Calculated properties

LDA gives Ga2SeS in P-6m2 a ΔHf of -0.63 eV atom⁻¹.

r2SCAN gives Sr2Pd4As2SbP in P4mm (+0.8% biaxial strain in the (100) plane) a volume per atom of 20.5 Å^3/atom.